DFT results

When Pt/Ru(0001) under −2% strain at 250 °C and 10000 Pa is calculated with RPBE (remark: counted from water less hydrogen), the energy of O* is 2.40 eV.
We ran VASP (RPBE) on +2% strained Os(0001) at 100 Pa and 160 °C (remark: counted from water less hydrogen) and found that its energy of O* is -0.07 eV.